DFT results

HfN (Fm-3m), interstitial vanadium diffusion by r²SCAN => Bader charge on V in the most stable configuration 0.74 e, local magnetic moment on V in the most stable configuration 0 μ_B, relaxation volume in the lowest-energy state 20.4 Å3, minimum V-N distance in the ground state 1.96 Å, minimum V-Hf distance in the ground state 2.12 Å
interstitial V in amorphous ZrB$_{2}$, relaxed from the largest voids, mean over sites by r²SCAN (remark: a learned potential made the glass) => Q$_{B}$(V) at the TS of the lowest-E$_{a}$ hop 0.73 e, volume of the Bader basin of V at the easiest hop's saddle 11.5 Å3, magnetic moment of V at the saddle point of the lowest-barrier hop 0.6 μ_B, nearest-neighbor distance of V at the saddle point of the lowest-barrier hop 2.10 Å
N$_{2}$TaTi (I4$_{1}$/amd), interstitial vanadium diffusion, an ordered alloy by r²SCAN => Bader charge on V at the saddle point 0.95 e, V magnetic moment at the saddle point 0.7 μ_B, relaxation volume at the saddle point 20.0 Å3, d$_{min}$(V-N) at the TS 1.91 Å, d$_{min}$(V-Ti) at the TS 2.18 Å
an extra V atom in amorphous Zr41Si11N48, relaxed from the largest voids, mean over sites by r²SCAN (remark: a learned potential made the glass) => Bader effective charge of V at its stable site, positive for electron loss 1.10 e, atoms-in-molecules (AIM) volume of V at its stable site 11.8 Å3, V magnetic moment at the energy minimum 1.40 μ_B, minimum interatomic distance to V at its resting site 1.99 Å
one V atom on free-standing monolayer GaS with one S vacancy in the upper face, where it lands from above by r2SCAN+rVV10 => q$_{Bader}$(V) 0.91 e, Hirshfeld moment on V 2.83 μ_B, net spin moment 3 μ_B, shortest V-Ga distance 2.50 Å, shortest V-S distance 2.51 Å
one V atom on a free-standing 1H-WSe$_{2}$ sheet with a WSe3 vacancy complex cut from the top side, three Se neighbours of the missing W being absent, where it lands from above by r2SCAN+rVV10 => q$_{Bader}$(V) 1.11 e, Hirshfeld moment on V 0.93 μ_B, net spin moment 1 μ_B, shortest V-Se distance 2.39 Å, shortest V-W distance 2.92 Å
interstitial V in amorphous TaC, relaxed from the largest voids, mean over sites by r²SCAN (remark: a learned potential made the glass) => Bader effective charge of V at its stable site, positive for electron loss 1.18 e, atoms-in-molecules (AIM) volume of V at its stable site 9.7 Å3, V magnetic moment at the energy minimum 0.2 μ_B, minimum interatomic distance to V at its resting site 2.03 Å
AlNTi$_{2}$ (P6$_{3}$/mmc), vanadium-on-aluminum substitution by r²SCAN => V Bader charge -0.40 e, V site moment, m(V) 1.87 μ_B, relaxation volume 0.3 Å3, minimum V-Ti distance 2.82 Å, minimum V-Al distance 2.93 Å